| Compound | Space group | Theory | Remark | Energy relative to the composition-weighted average of LaB₃C₃ and YB₃C₃ in their R3m forms [meV atom⁻¹] |
|---|---|---|---|---|
| B₆C₆LaY | R3m | optB88-vdW | doubtful: it includes the strain energy of another functional's geometry | 43.88 |